HSE06 gives Zn_{Al} (site 4 of 5) in trigonal Ti4CuAl5 in P3m1, no. 156 (1 out of 20) a density of states within about 0.4 eV of the Fermi level of 0.499 states/eV per atom.

SOGGA predicts that neutral Ga_{Co} in trigonal Sc3RuCo2Ga3 in P31m, no. 157 (27-atom simulation cell) has a density of states within about 0.4 eV of the Fermi level of 0.760 states/eV per atom, a net spin moment of the cell of 0.001 μB and a largest spin moment on one atom of 0.002 μB.